DFT results

r²SCAN+rVV10 run on rhombohedral Y₃In₃USe₈ (R-3m) finished: mean Bader basin volume (Y) = 15.3 Å³, mean Bader basin volume (In) = 29.7 Å³, mean Bader basin volume (U) = 20.6 Å³, mean Bader basin volume (Se) = 35.7 Å³
r²SCAN+U run on monoclinic SrVO(PO₄) (C2/c) finished: energy above hull = 31 meV/atom, density = 4.25 g/cm³
DFT-r2SCAN run on orthorhombic Zr₆TaRh₅ (Immm) finished: resistivity times mean free path along worst axis = 17.2 ×10⁻¹⁶ Ω m²
r²SCAN+rVV10 run on SrCa2Te3 (Immm) finished: gap slope with pressure = -68.0 meV/GPa, computed gap slope with log volume = 2.70 eV, computed least direct gap slope with log volume = 1.49 eV, hydrostatic bulk modulus = 39.7 GPa